Within DFT (PBE), PtNi3SiGe3 (space group Pm) is found to have an elastic Debye temperature θ$_D$ of 356.2 K.